DFT results

## the gas-phase dissociation MoMe2 → MoMe + CH3
r2SCAN-D4//ωB97X-D3(BJ) results
remark: not checked against measurements
D_0: 2.20 eV

## single N₂ molecule in an interstitial position in low-density (4.75 g/cm³) amorphous InGaZnO₄, next to a cavity, relaxed structure at charge 0: N₂ molecule bound to Zn through one N at 2.37 Å, other N not metal-bound, EF at CBM, vs. N₂(g)
DD-PBE0 results
remark: a learned potential made the glass; not checked against measurements; without dispersion; one site in one model
formation energy of the defect in the 0 charge state: -0.07 eV

## a-In-Zn-O (cation ratio In:Zn = 5:1), O atom (bonded to 3 In and 1 Zn; 2.61 Å from the defect) at an O vacancy holding one H (charge +1; as H on metal; the missing O was bonded to 4 In; nearest metals In at 2.2 Å, In at 2.3 Å, In at 2.5 Å, In at 2.7 Å and Zn at 2.9 Å)
DFT-r2SCAN results
remark: such values missed their lab check; a learned potential made the glass
C_Q (e²qQ/h) of ¹⁷O: -1.42 MHz
quadrupole asymmetry parameter η: 0.63

## HfO2/SiO2 on Si(001), O atom (bonded to 2 Si at 1.59 to 1.67 Å with an angle of 139°; 3.5 Å from the defect's centre; 0.8 Å into the amorphous SiO2 from the Si/SiO2 interface at the channel's lower face) at a Si dangling bond (backed by three Si) (charge -1; 0.4 Å into the Si from the Si/SiO2 interface at the channel's lower face) in a stack
HSE06 ΔSCF results
remark: atoms' shifts narrowly missed their lab check; one small model of the interface
O 1s core-level shift relative to the mean binding energy inside the defect-free amorphous SiO₂ on the channel's upper face: -1.24 eV

## clean Si(100)-p(2×2) surface with asymmetric dimers, C atom (in CH3; bonded to 3 H, and to Si of the surface) of reacted AlMe3 (split into C2H6Al (on Si) and CH3 (on Si)), surface coverage 0.85 nm⁻²
PBEsol ΔSCF on r2SCAN+rVV10 geometries results
remark: not checked against measurements; other products may be lower
C 1s CLS (reference: C bonded to 3 H and Al in TMAl gas): -0.64 eV

## a-In-Ga-O (cation ratio In:Ga = 1:1), Ga atom (bonded to 6 O at 1.93 to 2.08 Å), defect-free, melt-quenched sample 1
r2SCAN with semicore states results
remark: such values missed their lab check; a learned potential made the glass
⁷¹Ga quadrupole coupling constant (C_Q): -14.8 MHz

## Zn at the (10-13)[1-210] symmetric tilt grain boundary in hcp Ru, solute coverage of 1.5 nm⁻²
DFT-PBEsol results
remark: the same calculation in r2SCAN missed its lab check
energy change on moving the solute from its most stable bulk Ru site to the most stable segregation site (negative if bound): -0.67 eV

## Ge(100)-(2×1), with one OH and one H on each dimer, and every OH on the same side of the row, C atom (in C9H24HfN3; bonded to 3 H and N; one of 3 alike) of the adsorbed product of the step O-H* + Hf(NEtMe)4 → O-Hf(NEtMe)3* + HNEtMe, coverage 0.78 per nm²
r2SCAN ΔSCF on r2SCAN+rVV10 geometries results
remark: its lab check passed, but had no case like this; the product may have lower forms
C 1s XPS binding energy referred to the vacuum level of the surface before adsorption and calibrated to a single measured peak: 290.45 eV

## InPdLu in P-62m
r2SCAN + Boltzmann transport results
remark: this method missed its lab check; the phonons aren't converged
ρa(373 K), phonon-limited: 69.5 uOhm cm
electron-phonon resistivity at 373 K along [001]: 32.0 uOhm cm
direction-averaged phonon-limited resistivity at 373 K: 50.0 uOhm cm

## amorphous In-Ga oxide (In:Ga = 1:2), O atom (bonded to 3 Ga at 1.81 to 1.93 Å), defect-free, quenched sample 2
HSE06 on r2SCAN geometries results
remark: such values missed their lab check; a learned potential made the glass
C_Q (e²qQ/h) of ¹⁷O: 5.45 MHz

## rutile MgF₂ in P4₂/mnm, P-for-Mg substitution (PMg), each chemical potential set to the energy per atom of the pure element
DFT-HSE06 results
remark: not checked against measurements
defect formation energy at mid-gap: 7.58 eV
most stable charge state with the Fermi level at midgap: 1 e
E_form at the VBM (q = +3): -4.71 eV
E_form at the VBM (q = +1): 2.85 eV
E_form at the VBM (q = 0): 9.23 eV
E_form at the VBM (q = -1): 16.60 eV

## dried amorphous SiO₂ surface exposing strained Si sites (free OH density 1.4 nm⁻²), reaction MoOCl4 → MoOCl4* (with its Mo=O added across a bond of the surface's Si, which opens), lateral cell area: 1.45 nm²
HSE06-D3(BJ)//r2SCAN+rVV10 results
remark: r2SCAN+rVV10 missed its lab check on barriers; one patch of a glass that a learned potential made; the slab has a lower form
reaction barrier from the adsorbed state: 0.53 eV
ETS − E(separated reactants): -0.39 eV

## Be/O co-substituted wurtzite Al₀.₇₅Sc₀.₂₅N (2.08% of cation sites Be, 2.08% of anion sites O), unstressed, disorder represented by a single Al₃₅Sc₁₂BeN₄₇O quasirandom cell
r2SCAN+rVV10 results
remark: not checked against measurements
lattice parameter a: 3.220 Å
unit-cell dimension along the c axis: 4.983 Å

## an adlayer of atomic Al on Rh(111), 1.01 nm² cell
RPBE//rev-vdW-DF2 results
remark: not checked against measurements
adsorbate formation energy averaged over the layer, 1.0 nm⁻², taking Al(s) as the zero of energy for Al: -0.75 eV
adsorbate formation energy averaged over the layer, 7.9 nm⁻², taking Al(s) as the zero of energy for Al: -1.00 eV
adsorbate formation energy averaged over the layer, 9.9 nm⁻², taking Al(s) as the zero of energy for Al: -1.03 eV
adsorbate formation energy averaged over the layer, 11.9 nm⁻², taking Al(s) as the zero of energy for Al: -1.03 eV
adsorbate formation energy averaged over the layer, 13.9 nm⁻², taking Al(s) as the zero of energy for Al: -0.95 eV
adsorbate formation energy averaged over the layer, 15.9 nm⁻², taking Al(s) as the zero of energy for Al: -0.86 eV

## amorphous In-Ga-Zn oxide (In:Ga:Zn = 10:1:1), O atom (bonded to 3 In and 1 Ga at 1.88 to 2.23 Å), defect-free, quenched sample 4
HSE06 on r2SCAN geometries results
remark: such values missed their lab check; a learned potential made the glass
C_Q (e²qQ/h) of ¹⁷O: -3.04 MHz

## gaseous Zr(OMe)2, name: dimethoxozirconium
ωB97M-V//ωB97X-D3(BJ) results
remark: a ground state's spin is unsure; spin-contaminated
GS spin multiplicity: 1